r2SCAN+rVV10 gives Bi2SnTe2 (P-3m1) an enthalpy of formation of -0.20 eV/atom.

r2SCAN gives Ba<sub>2</sub>MgGa<sub>3</sub> (#8) an atomic volume of 27.7 A^3/atom.

r2SCAN, for the best-conducting or the mean polarisation predicts that Na<sub>3</sub>SbF<sub>2</sub> (#164) (wavelength: 633, thickness: 10) has a lowest plasmon energy for the most conductive or the average polarisation of 1.89 eV and a photon energy at which the interband ε<sub>2</sub> reaches 1 for the best-conducting or the mean polarization of 1.89 eV.

r2SCAN gives La<sub>3</sub>AlC (#160) an enthalpy of formation of -0.29 eV/atom.

isotropic Eliashberg theory in PBEsol predicts that CoAlSi (#216) has an isotropic Eliashberg T<sub>c</sub> of 3.7 K.

r2SCAN+rVV10 gives Ti<sub>2</sub>NbIn (#225) an atomic volume of 17.9 A^3/atom.

LAK gives NaZnP (#194) an atomic volume of 20.3 A^3/atom.

HSE06 gives CaTiOF<sub>4</sub> (#14) a calculated smallest direct band-gap energy E<sub>g</sub>,dir of 5.73 eV.

HSE06 predicts that trifluoramine oxide (#164) has a calculated smallest direct band-gap energy E<sub>g</sub>,dir of 7.53 eV.

r2SCAN gives BaNbSbO<sub>6</sub> (#7) a max. k_t² of 23.8 %, a d<sub>33</sub>,max of 23.8 pC/N, a maximum longitudinal piezoelectric constant e<sub>33</sub> of 4.97 C m⁻², a maximum e<sub>31</sub>,f of 2.16 C m⁻², a piezoelectric voltage coefficient g<sub>33</sub> along the direction of its maximum of 79.2 mV m/N and a maximum piezoelectric energy-harvesting FOM (e<sub>31</sub>,f)²/(ε_0ε_r) of 21.9 GPa.

phonons alone in r2SCAN, at 300 K gives cubic Laves phase LaPt<sub>2</sub> an electronic mean free path ℓ at room temperature calculated with r²SCAN of 9.7 nm.

r2SCAN+rVV10 gives NaCs<sub>3</sub>HBr<sub>5</sub> (No. 176) an enthalpy of formation of -1.66 eV/atom.

anisotropic Eliashberg theory in PBEsol predicts that La<sub>2</sub>ScMg (#225) has an anisotropic Eliashberg T<sub>c</sub> of 2.7 K.

r2SCAN predicts that Ti2WGe2 (Immm) has a magnetic moment of 0.00 μ_B/atom.

r2SCAN gives PdPtSi2 (Pmn21) an enthalpy of formation of -0.61 eV/atom.

HSE06 gives TlCNO (#46) a calculated smallest direct band-gap energy E<sub>g</sub>,dir of 3.29 eV.